bare p(2×2) buckled-dimer (100) surface of germanium modified by adding 1.6 bromine atoms per square nanometer, recoil ejection of Br from the surface, individual trajectory of bromine recoiling perpendicularly outward from the very top of the slab, initial kinetic energy 3.845 eV, 1 Br–Ge bond to the surface, 0 K, 1.28 nm² cell by r2SCAN molecular dynamics -> instantaneous E_k of Br in the surface-normal direction at 17.36 fs 3.16 eV, instantaneous E_k of Br in the surface-normal direction at 38.43 fs 2.16 eV, instantaneous E_k of Br in the surface-normal direction at 64.27 fs 1.36 eV, instantaneous E_k of Br in the surface-normal direction at 91.04 fs 0.86 eV, instantaneous E_k of Br in the surface-normal direction at 133.04 fs 0.57 eV